First-principles data

* PdAuAl4 (space group P4/mmm), (101) surface, 13.7 Å film: PBEsol density of states within about 0.2 eV of the Fermi level 0.432 states/eV per atom
* Fe2CoPtB2 (space group Fmm2), (110) surface, 5.5 Å film: r2SCAN density of states within about 0.2 eV of the Fermi level 0.530 states/eV per atom, spin polarisation near the Fermi level -45.88 %, largest spin moment on one atom 3.084 μB
* ScTi2N2 (010) surface (space group No. 71), 4.1 Å thick film: PBEsol+DMFT largest lasting moment of a d shell in the paramagnet 0.167 μB, largest instantaneous moment of a d shell 1.493 μB, mass enhancement of the quasiparticles 1.207
* Cs5AuAs2 (space group No. 166): PBEsol elastic constant C33 40.38 GPa, elastic constant C44 3.87 GPa, Poisson's ratio (Hill average) 0.326, longitudinal speed of sound in a polycrystal 2.179 km/s, transverse speed of sound in a polycrystal 1.107 km/s, elastic Debye temperature 109.5 K